PBE0-D3(BJ)/SMD//B3LYP-D4 with no outer waters and a literature proton hydration energy run on reaction [Ti(NH₃)(H₂O)₅]³⁺ ⇌ [Ti(NH₃)(OH)(H₂O)₄]²⁺ + H⁺ in aqueous solution (remark: the same calculation in ωB97M-V/SMD missed its lab check; the method's mean absolute error on like measurements is 4.1 log units) finished: pKa at 25 °C = -5.0
r²SCAN-D4/SMD//B3LYP-D4 with 12 explicit outer waters run on H⁺ release from aqueous [Fe(H₃SiO₄)(H₂O)₅]⁺ to form dissolved [Fe(H₃SiO₄)(OH)(H₂O)₄], ligand, in any protonation state: silicate (remark: the same calculation in ωB97M-V/SMD missed its lab check; the method's mean absolute error on like measurements is 2.6 log units) finished: pKa at 25 °C = 6.5
LC-ωPBE-D3(BJ)/SMD//B3LYP-D4 with no outer waters and a literature proton hydration energy run on solution equilibrium [Ba(C₂HO₄)(H₂O)₇]^+ + H₂O <=> [Ba(C₂O₄)(H₂O)₈] + H^+ (water as solvent), ligand, in any protonation state: oxalate (remark: the same calculation in ωB97M-V/SMD missed its lab check; the method's mean absolute error on like measurements is 4.1 log units) finished: pKa at 25 °C = 10.6
ωB97M-V/SMD//B3LYP-D4 with no outer waters and a literature proton hydration energy run on aqueous acid–base equilibrium [Sn(H₂PO₄)(OH)₃(H₂O)₂] ⇌ H⁺ + [Sn(HPO₄)(OH)₃(H₂O)₂]⁻, ligand, in any protonation state: phosphate (remark: this method missed its lab check; the method's mean absolute error on like measurements is 4.1 log units) finished: pKa at 25 °C = 0.3, standard Gibbs energy of reaction at 25 °C = 1.7 kJ/mol
ωB97M-V/SMD//B3LYP-D4 with no outer waters and a literature proton hydration energy run on H⁺ release from aqueous [Sc(C₆H₆O₇)(H₂O)₄]⁺ to form dissolved [Sc(C₆H₅O₇)(H₂O)₄], ligand, in any protonation state: citrate (remark: this method missed its lab check; the method's mean absolute error on like measurements is 4.1 log units) finished: pKa at 25 °C = 0.1, standard Gibbs energy of reaction at 25 °C = 0.5 kJ/mol